Calculated properties

r²SCAN predicts that TmNi₄As₂ (space group #136) has a modulus of rigidity of 69.2 GPa, a Young's modulus E of 182 GPa, a Poisson ratio of 0.32, a ρ of 9.65 g/cm³, a bulk modulus −V(∂P/∂V) of 165 GPa and a universal elastic anisotropy index of 0.21.
r²SCAN predicts that CaAg2SnS4 (space group I222) has a computed energy band gap of 0.7 eV.
r²SCAN gives Sc₂MnCo₅B₂ (space group #127) a mean Bader atomic volume of scandium of 9.5 Å^3, a mean Bader atomic volume of manganese of 12.1 Å^3, a mean Bader atomic volume of cobalt of 12.8 Å^3 and a mean Bader atomic volume of boron of 8.5 Å^3.
r²SCAN+rVV10 predicts that Na₃PaPu₃Te₈ (space group #166) has a m*_DOS (electrons) of 17 m_e, an effective DOS N_c (T = 300 K) of 1.8e+21 per cm³, an energy separation to the next conduction band of the same spin of 0.00 eV, a m*_DOS,h of 13 m_e, a N_v at 300 K of 1.1e+21 per cm³ and a valence-band separation E_v1 − E_v2 within the VBM spin channel of 0.55 eV.